DFT results

At the r2SCAN meta-GGA level, LaMgPdGa₂ [Imm2] shows an ε2 at 3 eV excluding the intraband (Drude) term of 13 and an ε2 at 5 eV excluding the intraband (Drude) term of 6.4.
According to r2SCAN meta-GGA, Cs2ScU3O12 [R-3m] has an ε2 at 0.5 eV excluding the intraband (Drude) term of 1.9, an ε2 at 0.75 eV excluding the intraband (Drude) term of 1.0, an ε2 at 1 eV excluding the intraband (Drude) term of 0.44, an ε2 at 1.25 eV excluding the intraband (Drude) term of 0.30, an ε2 at 1.5 eV excluding the intraband (Drude) term of 0.41 and an ε2 at 2 eV excluding the intraband (Drude) term of 0.63.
According to r2SCAN meta-GGA, Mg₃Pt₅ [Cmmm] has an ε2 at 0.5 eV excluding the intraband (Drude) term of 66, an ε2 at 0.75 eV excluding the intraband (Drude) term of 62, an ε2 at 1 eV excluding the intraband (Drude) term of 48, an ε2 at 1.25 eV excluding the intraband (Drude) term of 32, an ε2 at 1.5 eV excluding the intraband (Drude) term of 23 and an ε2 at 2 eV excluding the intraband (Drude) term of 20.
According to r2SCAN meta-GGA, TaNb6Rh [Amm2] has an ε2 at 3 eV excluding the intraband (Drude) term of 16 and an ε2 at 5 eV excluding the intraband (Drude) term of 17.
According to r2SCAN meta-GGA, SrScAl₄ [F4̄3m] has an ε2 at 3 eV excluding the intraband (Drude) term of 16 and an ε2 at 5 eV excluding the intraband (Drude) term of 5.9.
At the r2SCAN+rVV10 level, AgInBi [F4̄3m] shows an ε2 at 3 eV excluding the intraband (Drude) term of 6.6 and an ε2 at 5 eV excluding the intraband (Drude) term of 4.7.
At the r2SCAN+rVV10 level, La₃NbSb₅ [P6₃/mcm] shows an ε2 at 3 eV excluding the intraband (Drude) term of 17 and an ε2 at 5 eV excluding the intraband (Drude) term of 10.
According to r2SCAN meta-GGA, Mo₆ZnSi [Pm3̄] has an ε2 at 0.5 eV excluding the intraband (Drude) term of 80, an ε2 at 0.75 eV excluding the intraband (Drude) term of 65, an ε2 at 1 eV excluding the intraband (Drude) term of 52, an ε2 at 1.25 eV excluding the intraband (Drude) term of 45, an ε2 at 1.5 eV excluding the intraband (Drude) term of 40 and an ε2 at 2 eV excluding the intraband (Drude) term of 32.
At the r2SCAN meta-GGA level, La₃Pt₄Zn₄ [Immm] shows an ε2 at 3 eV excluding the intraband (Drude) term of 13 and an ε2 at 5 eV excluding the intraband (Drude) term of 6.0.
According to r2SCAN meta-GGA, Hf4Rh5Ir [C2/m] has an ε2 at 0.5 eV excluding the intraband (Drude) term of 60, an ε2 at 0.75 eV excluding the intraband (Drude) term of 46, an ε2 at 1 eV excluding the intraband (Drude) term of 38, an ε2 at 1.25 eV excluding the intraband (Drude) term of 32, an ε2 at 1.5 eV excluding the intraband (Drude) term of 25 and an ε2 at 2 eV excluding the intraband (Drude) term of 23.
At the r2SCAN+rVV10 level, NiPtBi [P3̄m1] shows an ε2 at 3 eV excluding the intraband (Drude) term of 13 and an ε2 at 5 eV excluding the intraband (Drude) term of 6.6.
At the r2SCAN meta-GGA level, VCr₂C [Cmcm] shows an ε2 at 3 eV excluding the intraband (Drude) term of 21 and an ε2 at 5 eV excluding the intraband (Drude) term of 11.